Simulation summary

When one Mn atom on free-standing graphene with a divacancy whose 4 rim atoms are replaced by N and O in turn (where it lands) is calculated with r2SCAN+rVV10, the Bader charge of Mn is 1.40 e, the shortest Mn-N distance is 1.98 Å and the shortest Mn-O distance is 2.08 Å.
When one Mn atom on a perfect, vacancy-free 1H-WSe₂ ML sheet (freestanding) (at its landing site) is calculated with r2SCAN+rVV10, the Bader charge of Mn is 0.64 e, the Hirshfeld moment of Mn is 5.28 μB, the net spin moment is 5 μB and the shortest Mn-Se distance is 2.64 Å.
When substitutional Mn on the Al sublattice at an anti-phase boundary on (112) in cubic ruthenium aluminide (space group Pm-3m) (fault vector 1/2[11-1], slid laterally off the ideal configuration) is calculated with DFT-r2SCAN, the Bader charge of Mn (on the site nearest the fault plane) is 0.40 e, the distance from Mn to its nearest atom (on the site nearest the fault plane) is 2.531 Å, the Bader charge of Mn (far from the fault) is 0.73 e, the distance from Mn to its nearest atom (far from the fault) is 2.571 Å and the relaxation volume (far from the fault) is -0.2 Å³.
When Mn diffusion by exchange with a vacancy in cubic hafnium nitride (space group Fm-3m) (on the Hf sublattice, in a pair with one Hf vacancy) is calculated with DFT-r2SCAN, the Bader charge of Mn (in the lowest state) is 1.25 e, the magnetic moment of Mn (in the lowest state) is 4.09 μB, the relaxation volume (in the lowest state) is -4.2 Å³ and the shortest Mn-N distance (in the lowest state) is 2.21 Å.